hybrid DFT (HSE06) gives Cd3Mg2Se4Te in R3m a calculated band-gap energy of 1.15 eV.
hybrid DFT (HSE06) predicts that orthorhombic In1 S1 Sb1 Te2 in Imm2 has a density of states within about 0.2 eV of the Fermi energy of 0.371 states/eV per atom.